Calculated properties

At the PBEsol level, a film with its surfaces parallel to the (100) planes of TaW4Mo4 (thickness t ≈ 10 Å (ordered-cell indices), Ti substitution at the outermost Mo sites) shows a vacuum work function of 3.76 eV.